At the DFT (PBEsol) level, tetragonal CeCoSi3 in I4mm shows a mass per unit volume of 6.03 g/cm3 and a D(EF) of 0.69 per eV per atom.

According to r2SCAN+rVV10, tetragonal tristrontium aluminate in I4/mmm has a mass per unit volume of 4.88 g/cm3, a formation energy with respect to competing phases of 26 meV per atom and an atomization energy per atom of 6.00 eV atom⁻¹.

According to DFT (r2SCAN), Zr2InC MAX phase has a mass per unit volume of 6.98 g/cm3, a formation energy with respect to competing phases of -37 meV per atom, an atomization energy per atom of 6.17 eV atom⁻¹ and a D(EF) of 0.26 per eV per atom. Measurements on Zr2InC (P63/mmc) find a density of 7.1 g/cm³.

According to DFT (r2SCAN), ThMo2Si2C in P4/mmm has a mass per unit volume of 8.51 g/cm3, a formation energy with respect to competing phases of -49 meV per atom, an atomization energy per atom of 6.24 eV atom⁻¹ and a D(EF) of 0.41 per eV per atom.